Simulation summary

r2SCAN+rVV10 gives the band of the O-H stretch of OH bonded to Hf and O (one mode per cell) at the reacting site after the step O-HfCl3* + H2O2 → O-HfCl2(OOH)* + HCl (earlier: HfCl4 binds at O-H and loses Cl as HCl) on α-cristobalite SiO2(101) with 4.9 single silanols per nm² (1.6 nm² cell) (remark: not checked against measurements; the product may have lower forms) an I_IR per cell (E ⊥ surface) of 49 km/mol. rev-vdW-DF2 gives the band of the scissor of NH2 bonded to Si (one mode per cell) at the reacting site before the step N-H* + SiCl4 → N-SiCl3* + HCl on β-Si3N4(0001) with NH2 and NH coverages of 6.0 and 6.0 nm⁻² (cell area 1.5 nm²) (remark: not checked against measurements) an I_IR per cell (E ⊥ surface) of 28 km/mol. r2SCAN+rVV10 predicts that the band of the antisymmetric C-H stretch of CH2 bonded to C and Ir (one mode per cell) at the reacting site after the step ZnEt2 → ZnEt* + Et* on clean Ir(111) (cell area 1.0 nm²) (remark: not checked against measurements; noisy force constants; the product may have lower forms) has an I_IR per cell (E ⊥ surface) of 0.0 km/mol. r2SCAN+rVV10 gives the band of the Zr-O stretch of OH bonded to Hf and Zr (mixed with the bend of OH bonded to Hf and Zr; one mode per cell) at the reacting site after the step O-H* + ZrCl4 → O-ZrCl3* + HCl on hydroxylated m-HfO2(-111) surface (OH coverage: 2.3 nm⁻² terminal, 2.3 nm⁻² bridging) (cell area 1.3 nm²) (remark: not checked against measurements; the product may have lower forms; less sure, as it couples to atoms that were held) an I_IR per cell (E ⊥ surface) of 0.1 km/mol. rev-vdW-DF2 gives the band of the Si-N stretch of NH bonded to C and Si (mixed with the rock of SiH2 bonded to N and O; one mode per cell) at the reacting site before the step O-SiH2(NHtBu)* + H2O → O-SiH2(OH)* + tBuNH2 (earlier: SiH2(NHtBu)2 binds at O-H and loses NHtBu as tBuNH2) on amorphous InGaZnO4 surface with 6.9 OH groups per nm² (cell area 1.2 nm²) (remark: not checked against measurements; one small patch, and a learned potential made the glass) an I_IR per cell (E ⊥ surface) of 5.6 km/mol. r2SCAN+rVV10 predicts that the band of the rock of SiH2 bonded to two Ge (one mode per cell) at the reacting site after the step SiH2(g) → SiH2* (at the two atoms of one dimer (bare Ge and bare Ge)) on bare Si(001)-2×1 (cell area 2.4 nm²) (remark: not checked against measurements; the product may have lower forms) has an I_IR per cell (E ⊥ surface) of 0.0 km/mol. rev-vdW-DF2 predicts that the band of the scissor of NH2 bonded to two Mo (2 modes per cell) at the reacting site after the step N2H4 → NH2* + NH2* (N2H4 dissociates at its N-N bond) on clean Mo(110) (cell area 1.1 nm²) (remark: not checked against measurements; the product may have lower forms) has an I_IR per cell (E ⊥ surface) of 50 km/mol. rev-vdW-DF2 gives the band of the skeletal bend at CH bonded to two C and Ru (the 3rd highest in wavenumber of 3 such; 3 modes per cell) at the reacting site after the step RuCp2 → Ru(C5H5)* + C5H5* on clean Ru(0001) (cell area 1.0 nm²) (remark: not checked against measurements; the product may have lower forms) an I_IR per cell (E ⊥ surface) of 0.1 km/mol. PBEsol predicts that the band of the antisymmetric C-H stretch of CH2 bonded to C and N (the lower in wavenumber of 2 such; one mode per cell) at the reacting site after the step Hf(NEtMe)4 → Hf(NEtMe)3* + NEtMe* on p(2×2) buckled-dimer reconstruction of clean Ge(100) (cell area 1.3 nm²) (remark: not checked against measurements; another conformer than in r2SCAN+rVV10; the product may have lower forms) has an I_IR per cell (E ⊥ surface) of 21 km/mol. rev-vdW-DF2 predicts that the band of the antisymmetric As-H stretch of AsH2 bonded to Si (one mode per cell) at the reacting site after the step AsH3(g) → AsH2* + H* (at the two atoms of one dimer (bare Si and bare Si)) on bare Si0.75Ge0.25(001)-2×1 (cell area 2.4 nm²) (remark: not checked against measurements; the product may have lower forms) has an I_IR per cell (E ⊥ surface) of 3.8 km/mol. r2SCAN+rVV10 gives the band of the C-H stretch of CH bonded to two C and Ru (the higher in wavenumber of 2 such; one mode per cell) at the reacting site after the step Ru(chd)(CO)3 → Ru(chd)(CO)2* + CO (chd = 1,3-cyclohexadiene) on hydroxylated α-Al2O3(0001), with 15.3 bridging OH per nm² (1.4 nm² cell) (remark: not checked against measurements; the product may have lower forms) an I_IR per cell (E ⊥ surface) of 0.5 km/mol.